First-principles data

At the r2SCAN+rVV10 level, a free-standing (010) film of 10 cation layers cut from β (C2/m) Ga2O3 (indexed on a 12.2 × 3.0 × 5.8 Å cell, with 2 × (3 O replaced by 2 N) on each face per 69 Å² cell) (remark: not checked against measurements; it may have no barrier to the lower form; only metastable) shows a mean cation–anion bond length in cation layer 7 (numbered from the higher-vacuum-level side) of 1.925 angstrom, a mean cation–anion bond length in cation layer 8 (numbered from the higher-vacuum-level side) of 1.912 angstrom, a mean cation–anion bond length in cation layer 9 (numbered from the higher-vacuum-level side) of 1.945 angstrom and a mean cation–anion bond length in cation layer 10 (numbered from the higher-vacuum-level side) of 1.899 angstrom. According to r2SCAN+rVV10, a nonpolar o-phase (Pbcn) Hf₀.₅Zr₀.₅O₂ (011) film with 8 layers of metal ions and vacuum on both sides (indices based on a 4.9 × 5.7 × 5.2 Å unit cell, layered Hf/Zr ordering, 2 adsorbed H₂O per face, 38 Å² surface cell) (remark: not checked against measurements; it may have no barrier to the lower form; sensitive to the arrangement of H; only metastable) has a mean cation–anion bond length in cation layer 7 (numbered from the higher-vacuum-level side) of 2.087 angstrom and a mean cation–anion bond length in cation layer 8 (numbered from the higher-vacuum-level side) of 2.056 angstrom.